Calculated properties

## MgAg2GeS4 (I-42m, No. 121)
HSE results
calculated minimum direct band gap: 2.079 eV

## CsCl-type SrO
r²SCAN results
average electron effective mass: 0.51 m_e
experimental value: SrO (Fm-3m): electron mass 0.77 m_e (polaron, Hall mobility)

## SrPbMo2O8 (I-4, No. 82), ε_[001] = -0.8%, uniaxial
r²SCAN results
V/N: 14.8 Å³ per atom

## Mo3Au5 (Pmm2)
WC results
DOS within ~0.2 eV of EF: 0.498 states/eV per atom

## MgTiGa2 (P4/mmm, No. 123)
TM results
formation energy per atom: -0.40 eV atom⁻¹

## NpCuAsO (P4/nmm, No. 129)
r²SCAN results
magnetic moment: 0.79 μB per atom

## Cs2TaCl4I2 (I4/mmm, No. 139)
PET-MAD-S 1.6 (machine-learned potential) results
G_VRH: 6.80 GPa
aggregate Young's modulus Y (VRH): 16.99 GPa
single-crystal elastic constant C11: 22.49 GPa
single-crystal elastic constant C12: 5.90 GPa
single-crystal elastic constant C13: 7.96 GPa
single-crystal elastic constant C33: 14.27 GPa

## Ru7Ga3 (C2/m, No. 12), lattice fixed to that of Fe7Ga3
r²SCAN results
⟨d⟩ from the Ru site to its 12 NNs: 2.596 Å

## Li2Al2SiS6 (Cc, No. 9)
r²SCAN results
remark: doubtful
direction-averaged hole mass mh (harmonic mean): 0.981 m_e

## Au3Pd (I4/mmm, No. 139)
r2SCAN+SOC results
V/N: 16.7 Å³ per atom

## C10H4F2O2S (Pnma, No. 62), at 1.5 GPa
LDA results
direction-averaged hole mass mh (harmonic mean): 8.047 m_e

## CoNi3Al4 (Pmmm, No. 47), +1% biaxial strain parallel to (100)
r²SCAN results
V/N: 11.7 Å³ per atom

## Zr2NbFe2 (Immm, No. 71)
HSE results
formation energy per atom: 0.44 eV atom⁻¹

## Mg4CoCu3 (P4/mmm, No. 123)
HSE results
magnetic moment: 0.22 μB per atom

## C20H20S2 (P-1, No. 2), at 2 GPa
HISS results
remark: doubtful
direction-averaged hole mass mh (harmonic mean): 1.802 m_e

## Mg2Cd2ZnTe5 (Imm2, No. 44)
GGA-PBEsol results
direction-averaged hole mass mh (harmonic mean): 0.286 m_e
G_VRH: 14.24 GPa
aggregate Young's modulus Y (VRH): 38.26 GPa
median of the optical transition energies: 4.414 eV
Poisson's ratio (Hill): 0.344